{"formula": "Pd9Te", "sg": "Cmmm", "xc": "DFT (r2SCAN)", "bulk modulus B0 [GPa]": 168}
{"formula": "GaCr2NbC2", "sg": "P6_3/mmc", "xc": "DFT (r2SCAN)", "bulk modulus B0 [GPa]": 181}
{"formula": "Li3Sc4Cr3O24C6", "sg": "P-1", "xc": "DFT (r2SCAN)", "bulk modulus B0 [GPa]": 73}
{"formula": "Mn3Ni24Si5", "sg": "Pm-3m", "xc": "DFT (r2SCAN)", "bulk modulus B0 [GPa]": 215}
{"formula": "MnMo3", "sg": "Pm-3n", "xc": "DFT (r2SCAN)", "bulk modulus B0 [GPa]": 223}
{"formula": "CaSr2Si2O7", "sg": "P-42_1m", "xc": "DFT (r2SCAN)", "bulk modulus B0 [GPa]": 71}
{"formula": "InMnTi2", "sg": "P4/mmm", "xc": "DFT (r2SCAN)", "bulk modulus B0 [GPa]": 90}
{"formula": "Cu5CaO6", "sg": "P4_2/mmc", "xc": "r²SCAN+U", "bulk modulus B0 [GPa]": 157}
{"formula": "VN", "sg": "P63/mmc", "xc": "DFT (r2SCAN)", "bulk modulus B0 [GPa]": 219, "measured": "VN (B1, Fm-3m): bulk modulus 268 GPa (film on MgO substrate)"}
{"formula": "half-Heusler MnCoTe", "xc": "DFT (r2SCAN)", "bulk modulus B0 [GPa]": 116}
{"formula": "PtGaAl", "sg": "F-43m", "xc": "DFT-PBEsol", "bulk modulus B0 [GPa]": 139}
{"formula": "B4CN4", "sg": "R-3c", "xc": "DFT (r2SCAN)", "bulk modulus B0 [GPa]": 129}